DFT results

Formula, Space group, Case, Method, Remark, Result
B-Nb2O5, C2/c, "Si on O's site, on the 8f site with 2 Nb neighbours at a mean 1.94 Å", DD-RSH-CAM, this charge state isn't settled, "distance from the Si atom to its nearest neighbour, O (charge +6) 1.74 Å; displacement of the Si atom from the lattice site (charge +6) 2.16 Å; distance from the Si atom to its nearest neighbour, O (charge +3) 1.74 Å; displacement of the Si atom from the lattice site (charge +3) 1.99 Å"
rhombohedral YOF, -, silicon dopant on an yttrium site, HSE06 hybrid DFT, this charge state isn't settled, "distance from the Si atom to its nearest neighbour, O (charge +1) 1.65 Å; displacement of the Si atom from the lattice site (charge +1) 0.83 Å; distance from the Si atom to its nearest neighbour, O (charge -1) 1.74 Å; displacement of the Si atom from the lattice site (charge -1) 0.46 Å"
YAG (Y3Al5O12), Ia-3d, Si on O's site, DD-RSH-CAM, -, "distance from the Si atom to its nearest neighbour, O (charge +6) 1.63 Å; displacement of the Si atom from the lattice site (charge +6) 2.41 Å; distance from the Si atom to its nearest neighbour, O (charge +4) 1.67 Å; displacement of the Si atom from the lattice site (charge +4) 1.62 Å; distance from the Si atom to its nearest neighbour, O (charge +2) 1.68 Å; displacement of the Si atom from the lattice site (charge +2) 1.38 Å"
alpha-SnO, P4/nmm, interstitial Si, r2SCAN+rVV10, -, "distance from the Si atom to its nearest neighbour, O (charge +1) 1.74 Å"
triclinic ordered Hf0.5Zr0.5O2, P-1, "silicon dopant on a hafnium site, alloy with an ordered atomic arrangement", DD-RSH-CAM, -, "distance from the Si atom to its nearest neighbour, O (charge -1) 1.64 Å; displacement of the Si atom from the lattice site (charge -1) 0.67 Å; distance from the Si atom to its nearest neighbour, O (charge -2) 1.75 Å; displacement of the Si atom from the lattice site (charge -2) 0.52 Å"
wurtzite BeO, P63mc, Si on Be's site, HSE06 hybrid DFT, -, "distance from the Si atom to its nearest neighbour, O (charge 0) 1.71 Å; displacement of the Si atom from the lattice site (charge 0) 0.39 Å; distance from the Si atom to its nearest neighbour, O (charge -2) 1.84 Å; displacement of the Si atom from the lattice site (charge -2) 0.50 Å; distance from the Si atom to its nearest neighbour, O (charge -4) 1.82 Å; displacement of the Si atom from the lattice site (charge -4) 0.48 Å"
monoclinic ZrO2, P21/c, Si on Zr's site, HSE06 hybrid DFT, this charge state isn't settled, "distance from the Si atom to its nearest neighbour, O (charge +4) 1.68 Å; displacement of the Si atom from the lattice site (charge +4) 0.58 Å; distance from the Si atom to its nearest neighbour, O (charge +2) 1.65 Å; displacement of the Si atom from the lattice site (charge +2) 0.21 Å; distance from the Si atom to its nearest neighbour, O (charge 0) 1.64 Å; displacement of the Si atom from the lattice site (charge 0) 0.55 Å"
argutite (GeO2), -, silicon dopant on a germanium site, r2SCAN meta-GGA, -, "distance from the Si atom to its nearest neighbour, O (charge +1) 1.76 Å; displacement of the Si atom from the lattice site (charge +1) 0.10 Å"
ceria (CeO2), -, silicon dopant on a cerium site, HSE06 hybrid DFT, -, "distance from the Si atom to its nearest neighbour, O (charge +4) 1.64 Å; displacement of the Si atom from the lattice site (charge +4) 0.52 Å; distance from the Si atom to its nearest neighbour, O (charge +3) 1.66 Å; displacement of the Si atom from the lattice site (charge +3) 0.86 Å; distance from the Si atom to its nearest neighbour, O (charge 0) 1.64 Å; displacement of the Si atom from the lattice site (charge 0) 0.98 Å"
corundum (Al2O3), -, silicon dopant on an aluminum site, HSE06 hybrid DFT, -, "distance from the Si atom to its nearest neighbour, O (charge +1) 1.77 Å; displacement of the Si atom from the lattice site (charge +1) 0.05 Å; distance from the Si atom to its nearest neighbour, O (charge -1) 1.97 Å; displacement of the Si atom from the lattice site (charge -1) 0.27 Å"
anatase TiO2, I41/amd, Si on Ti's site, HSE06 hybrid DFT, this charge state isn't settled, "distance from the Si atom to its nearest neighbour, O (charge 0) 1.78 Å; displacement of the Si atom from the lattice site (charge 0) 0.00 Å"